crystal, theory, result
Ga₀.₈₁₂₅In₀.₁₈₇₅Sb–AlSb₀.₅As₀.₅ heterointerface on a (001) GaSb substrate, HSE06 + spin-orbit coupling, electron barrier from the first layer into the second 0.209 eV; hole barrier from the first layer into the second 0.686 eV; calculated first layer's gap 0.425 eV; calculated second layer's gap 1.32 eV
GaSb(100)/SrCuAs(101̄0) interface, r2SCAN+rVV10, work of separation 0.964 J/m²; shortest distance across 2.36 Å; interface dipole 0.697 eV